Calculated properties

compound	symmetry	case	method	remark	result
lutetium nickelate (LuNiO3)	P21/c	evaluated at temperature T = 300 K	r²SCAN+U	-	phonon thermal conductivity (κph) 6.2 W/m·K; monoisotopic lattice thermal conductivity 6.2 W/m·K; lattice thermal conductivity including grain-boundary scattering (100 nm grains) 4.1 W/m·K; lattice contribution to the thermal diffusivity 2.0 mm²/s; volumetric heat capacity at constant volume 3.14 MJ/(m³ K); specific-heat-weighted anharmonic phonon linewidth in percent of frequency 1.8
Zn2TeS	P-4m2	holes in the valence band	HSE06 with spin–orbit coupling	-	Seebeck coefficient (1e+18 cm⁻³ doping, 900 K) 620 uV/K; Seebeck coefficient (1e+19 cm⁻³ doping, 900 K) 426 uV/K; Seebeck coefficient (1e+20 cm⁻³ doping, 900 K) 258 uV/K; Seebeck coefficient (1e+21 cm⁻³ doping, 900 K) 147 uV/K
Cu2CdO4	I41/a	evaluated at temperature T = 600 K	r²SCAN	-	a-axis lattice thermal conductivity 4.1 W/m·K; b-axis lattice thermal conductivity 4.1 W/m·K; κph ∥ c 5.2 W/m·K
potassium dimesoperiodate (K4I2O9)	P63/mmc	-	r²SCAN	-	Δa/a (%) per 1% ΔV/V 0.19; percent change in lattice parameter c per 1% change in volume 0.62
CrMoS4	P-6m2	evaluated at temperature T = 300 K	r²SCAN+rVV10	-	cutoff frequency for 50% of the phonon heat transport in 100 nm grains 123 cm^-1; cutoff frequency for 90% of the phonon heat transport in 100 nm grains 191 cm^-1
SrAu2SnS4	I222	-	r²SCAN+rVV10 and r²SCAN	-	frequency of the most intense IR-active phonon 314 cm^-1; intensity of the strongest IR band 397 km/mol; total IR intensity 1508 km/mol; max. polar LO freq. 355 cm^-1
AgMgZn2Se4	I-42m	-	r²SCAN+rVV10	without LO-TO splitting	ω_max(Γ) 296 cm^-1
LaBiO2Te	I4mm	-	HSE06 with spin–orbit coupling	-	intrinsic Seebeck coefficient at 600 K with DOS scattering -809 uV/K; intrinsic Seebeck coefficient at 900 K with DOS scattering -521 uV/K